DFT results

[hybrid DFT (HSE06)] Br6Cs2Mn in #225, (111) facet, 12.2 Å film: mean distance to the nearest neighbour = 2.763 Å, distance between the film's outermost nuclei = 9.171 Å, shortest distance between two atoms = 2.461 Å